Simulation summary

NiSe, sheet / DFT-LDA / density of states within about 0.2 eV of the Fermi level 1.256 states/eV per atom